## W₅N₆ (P6₃/mcm)
r²SCAN results
highest phonon frequency: 715 cm-1
mean phonon frequency: 414 cm-1
Debye temperature of the mean phonon frequency: 794 K
widest phonon gap: 212 cm-1
zero point energy: 77.0 meV/atom
isochoric specific heat at 298 K: 0.193 J/(g K)